Computed values

compound	space group	case	functional	result
NiRuF6	R-3	(0001) surface, ending in half a plane of Ni over 3 F, from the bulk band edges	hybrid DFT (HSE06)	ionization energy 9.91 eV
HgZn3S4	Pmn21	(110) surface, ending in S over Zn and S, from the bulk band edges	DFT (r2SCAN)	conduction band minimum below the vacuum level 4.34 eV